r2SCAN+D3(BJ)-ATM gives Cs3H2F (Immm, orthorhombic) an energy of formation of -1.2 eV per atom.